Q: What does HSE06 give for hexagonal NbCu2 (#191)?
A: The Debye temperature from elastic wave velocities is 438.8 K.

Q: What does HSE06 give for tetragonal ScVSb (#139)?
A: The calculated band gap is 0.0 eV.

Q: What does PET-OMat-S (machine-learned potential) give for orthorhombic TaFeB2 (#62)?
A: The bulk modulus is 276 GPa.

Task: estimate the HSE06 result for hexagonal MgZrSe2 (#194).
Answer: V/N 20 Å³/atom

Task: estimate the PBEsol result for LaPdAl5 (P4/mmm).
Answer: formation energy from the elements -0.5 eV atom⁻¹

Task: estimate the HSE06 result for rhombohedral SnReF6 (#148).
Answer: electron effective mass m* 1.99 m_0

Task: estimate the HSE12s result for Sr2AgBi (Fm-3m) (remark: doubtful: the gap is so narrow that the bands may be crossed or inverted).
Answer: calculated band gap 0.1 eV

Task: estimate the HSE06 result for double perovskite Ba2MgUO6 (+1% biaxial strain in the (111) plane).
Answer: calculated direct gap E_g,dir 3.937 eV

Task: estimate the PET-OMat-S (machine-learned potential) result for LaCdGa (P63/mmc).
Answer: shear modulus (VRH average) 32.64 GPa, modulus of elasticity (Hill average) 81.33 GPa, C11 111.0 GPa, C12 33.38 GPa, C13 35.25 GPa and C33 65.11 GPa

Task: estimate the r²SCAN50 result for NaCaAs (F-43m).
Answer: calculated band gap 4.4 eV

Task: estimate the mBEEF result for TiSn3SSe7 (P3m1) (-1.5% biaxial strain in the (0001) plane).
Answer: calculated band gap 0.3 eV

Q: What does LDA give for triclinic C9H8BrNO (#2) (remark: doubtful: it includes the strain energy of another functional's geometry)?
A: The formation energy from the elements is -0.1 eV atom⁻¹.

Q: What does HSE06 give for CaLaScCu6 (P6/mmm)?
A: The density of electronic states g(E) within roughly 0.4 eV on either side of the Fermi level is 0.504 states/eV per atom.

Task: estimate the PBEsol result for V3Al (Pm-3n).
Answer: calculated band gap 0.0 eV
When it is measured, the band gap is 0 eV (A15, a metal, no gap).

Task: estimate the HSE06 result for ScAl2SiNO (R-3m).
Answer: calculated band gap 0.0 eV

Q: What does r2SCAN give for Ru2NiSi2 (P3m1) (remark: doubtful: it includes the strain energy of another functional's geometry)?
A: The formation energy from the elements is 0.0 eV atom⁻¹.

Task: estimate the WC result for trigonal BaLaO6I (#149).
Answer: formation energy from the elements -1.8 eV atom⁻¹

Task: estimate the PBEsol result for orthorhombic In3Al2Sb2As3 (#44).
Answer: formation energy from the elements -0.2 eV atom⁻¹

Q: What does HSE06 give for tetragonal FeRhO4 (#109) (remark: doubtful)?
A: The calculated direct gap E_g,dir is 1.672 eV.

Q: What does SevenNet-l3i5 (machine-learned potential) give for Mg2Pd2Ga3 (C2/m)?
A: The formation energy from the elements is -0.6 eV atom⁻¹.

Q: What does PBEsol give for V2Nb7 (C2/m) (at 2 GPa)?
A: The V/N is 16 Å³/atom.

Task: estimate the PBEsol result for BaCu2Ga2 (P4/nmm).
Answer: density of electronic states g(E) within roughly 0.2 eV on either side of the Fermi level 0.637 states/eV per atom

Q: What does PET-OMAD-S (machine-learned potential) give for rhombohedral Au2BiSe (#166)?
A: The softest optical mode frequency at q = 0 (negative if unstable) is -32.20 cm-1.

Q: What does r2SCAN give for rhombohedral Ba4N2BrI (#166)?
A: The electron effective mass m* is 0.57 m_0.